Q: What does hybrid DFT (HSE06) give for zirconium tantalum molybdenum carbide (Zr₂Ta₂MoC₅) [C2/m, no. 12]?
A: The DOS within ~0.4 eV of E_F is 0.218 states/eV per atom.